Simulation summary

| crystal | symmetry | case | functional | remark | result |
|---|---|---|---|---|---|
| Sc4RhGa3 | - | (110) film, about 9 Å thick, with In for the outermost Ga | HSE06 | - | calculated electronic band gap 0.00 eV |
| ZrSn2Se6 | P-31m | - | SevenNet-l3i5 (machine-learned potential) | doubtful: it includes the strain energy of another functional's geometry | heat of formation -0.66 eV atom⁻¹ |